Computed values

pristine iridium (111) substrate, Cl atom (bonded to Ta) of intact adsorbed TaCl5, coverage 0.98 × 10¹⁴ cm⁻² by PBEsol ΔSCF on r2SCAN+rVV10 geometries (remark: not checked against measurements; a charge-transfer final state, so the main line may lie higher) -> Cl 2p3/2 binding energy plus the adsorbate-free surface's work function, minus the 2p3/2 binding energy of Cl bonded to Ta in gaseous TaCl$_5$ at 2.27 Å from its heavy neighbor -2.58 eV
amorphous phase of In-Ga-Zn-O with 1:1:2 cation stoichiometry, O atom (bonded to 1 In and 2 Zn; 2.93 Å from the defect) at interstitial H (charge -1; as H on metal; nearest metals Zn at 1.7 Å, Zn at 1.7 Å, Zn at 2.7 Å, In at 2.9 Å and Zn at 3.0 Å) by r2SCAN (remark: such values missed their lab check; a learned potential made the glass; usually not the lowest form at this charge) -> electric quadrupole coupling constant C_Q of the O-17 nucleus 5.77 MHz, η (EFG) 0.44
the reaction CH3NC(CH3)(O)NCH3* → CH3NC(CH3)O* + CH3N* on Ni(111) by optB88-vdW//rev-vdW-DF2 (remark: not checked against measurements) -> reaction energy relative to isolated adsorbed species, without coadsorbate interactions -1.77 eV
Cu self-diffusion along the coincidence interface of Cu(111) with two sheets of graphene, 12 surface cells on 13 of graphene, rotated 16.1°, with graphene strained by -1.5% and -1.5% by RPBE+D4 (remark: the same calculation in r2SCAN missed its lab check; an idealized interface; its dispersion energy is unsure) -> E$_a$ along [$\bar{1}$01], with any defect formation energy included 1.41 eV, E$_a$ along [1$\bar{2}$1], with any defect formation energy included 1.41 eV, activation energy difference relative to bulk diffusion, along the easiest direction -1.11 eV
sulfur adatom on a free-standing trigonal-prismatic (2H) WS$_2$ monolayer by r2SCAN+rVV10 + spin-orbit coupling (remark: such values missed their lab check) -> ε(−/0) − E$_v$ 2.16 eV, E$_c$ − ε(−/0) -0.45 eV, (0/-1) charge transition level relative to the vacuum level -3.56 eV
aqueous species Fe(C$_3$H$_4$N$_2$)(H$_2$O)$_5$²⁺, octahedral, quintet, ligand bound by 1 ring N, protonated at ring N; ligand, in any protonation state: imidazole by B3LYP-D4/C-PCM with no outer waters -> d(O–H) of the most positively charged hydrogen 0.971 angstrom, zero-point vibrational energy 509.0 kJ/mol, number of atoms directly bonded to the iron atom 6
antipolar orthorhombic Hf$_{0.5}$Zr$_{0.5}$O$_2$ (Pbca) with 6.25 cat.% Y, 3.12 cat.% Ti and charge-compensating oxygen vacancies (1.56% of O sites), zero stress, one Zr$_{15}$Hf$_{14}$Y$_2$TiO$_{63}$ special quasirandom structure (SQS) by r2SCAN+rVV10 -> volume per cation 33.51 Å3
TiN(111), with a full layer of O in the places of the next N, and H on one O in three, carrying the product of O-H* + RuO4 → O* and (RuO4·H)*, H2 adsorbed, A = 0.93 nm², P = 10 Pa by transition-state theory on r2SCAN+rVV10 (remark: not checked against measurements; a structure isn't fully relaxed; includes a rearrangement of the surface; the adsorbed molecule has a nearly broken bond; the reference surface relaxed to a lower form) -> log10 of the fractional coverage of physisorbed or chemisorbed intact molecules in equilibrium with the gas at 250 °C, not counting reactions -1.0
reaction Al(N(CH3)2)(CH3)2* → Al(N(CH3)2)(CH3)* + CH3* on Al-terminated γ-TiAl(110) by rev-vdW-DF2 (remark: this method missed its lab check; no saddle was found on the path; the top lies below the separated reactants or products) -> barrier along the proposed path, relative to the adsorbed reactant -0.05 eV, E$_a$,app along the proposed path (gas-phase reactant as reference) -1.81 eV
clean (111) surface of copper, reaction PhSH → SH* + C6H5* (PhSH = benzenethiol), A = 0.88 nm², P = 10 Pa by transition-state theory on rev-vdW-DF2//r2SCAN+rVV10 (remark: this method missed its lab check on sticking probabilities; the product can fall back, so it assumes a further step that takes 1 s; with estimated vibrations) -> base-10 logarithm of the per-site net rate in s⁻¹ at 150 °C, assuming no competing reactions -4.1, base-10 logarithm of the per-site net rate in s⁻¹ at 250 °C, assuming no competing reactions -6.0, base-10 logarithm of the per-site net rate in s⁻¹ at 350 °C, assuming no competing reactions -7.2, base-10 logarithm of the per-site net rate in s⁻¹ at 450 °C, assuming no competing reactions -8.1
the gas-phase silylation PtCl2(CO)2 + Si2H6 → Pt(SiH3)Cl(CO)2 + SiH3Cl by ωB97M-V//ωB97X-D3(BJ) (remark: not checked against measurements; a far lower saddle may exist) -> 298 K enthalpy of the transition structure for elementary step 1 of 2 on the singlet PES relative to infinitely separated reactants 106.0 kJ/mol
hydroxylated m-ZrO$_2$($\bar{1}$11), bridging OH coverage 4.5 nm⁻², reaction Mo(PhEt)2 → Mo(PhEt)* + PhEt (Mo(PhEt)2 = bis(ethylbenzene)molybdenum), slab cell with a surface area of 1.33 nm² by r2SCAN+rVV10 (remark: this method missed its lab check on barriers; a higher saddle may lie on the way; a lower path may exist) -> barrier height measured from the adsorbed state 1.78 eV, saddle-point energy relative to the isolated reactants 0.59 eV
NH$_2$/NH-terminated β-Si$_3$N$_4$(0001) (6.0 and 6.0 nm⁻², respectively), etch step (*N)2(*NH)SiF + CHF3(g) → (*N)2SiF2 + *NH(CHF2) (CHF3 breaking the Si-N back bond (to *NH)), A = 1.50 nm² per surface cell by transition-state theory on HSE06-D3(BJ)//r2SCAN+rVV10 with a ωB97M-V cluster correction (remark: r2SCAN+rVV10 missed its lab check on barriers) -> log10 of the rate of passing over the activation barrier in s⁻¹ per available site, gas reactant at 1 Torr, 25 °C -75.5, log10 of the rate of passing over the activation barrier in s⁻¹ per available site, gas reactant at 1 Torr, 250 °C -42.9, log10 of the rate of passing over the activation barrier in s⁻¹ per available site, gas reactant at 1 Torr, 600 °C -25.4, lg(k/s⁻¹) at 25 °C, reactant already adsorbed -69.6, lg(k/s⁻¹) at 250 °C, reactant already adsorbed -35.1, lg(k/s⁻¹) at 600 °C, reactant already adsorbed -16.8
underdense amorphous InGaZnO$_4$ of density 5.24 g/cm³, O atom (bonded to 2 In and 1 Zn; 3.83 Å from the defect) at an O vacancy (charge 0; the missing O was bonded to 1 In, 1 Ga and 1 Zn; nearest metals Ga at 1.5 Å, In at 1.9 Å, Zn at 3.0 Å, Zn at 3.4 Å and Zn at 3.7 Å) by HSE06 on r2SCAN geometries (remark: such values missed their lab check; a learned potential made the glass) -> electric quadrupole coupling constant C_Q of the O-17 nucleus 5.15 MHz
hydroxylated monoclinic HfO$_2$(001) slab carrying 7.6 bridging OH groups per square nanometer, band of the O-H stretch of hydrogen-bonded OH bonded to two Hf (the lower in wavenumber of 2 such; one mode per cell) at the reacting site after the step O-H* + HfCl4 → O-HfCl3* + HCl, A$_{cell}$ = 1.1 nm² by PBEsol (remark: not checked against measurements; the product may have lower forms) -> IR intensity per cell with the field normal to the surface 2.3 km/mol
gas-phase ion-pair formation e⁻ + InH(OiPr) → InH⁻ + OiPr⁺ (rearranged) + e⁻ by PBE0-D3(BJ)//ωB97X-D3(BJ) (remark: not checked against measurements) -> thermochemical threshold at 0 K 7.12 eV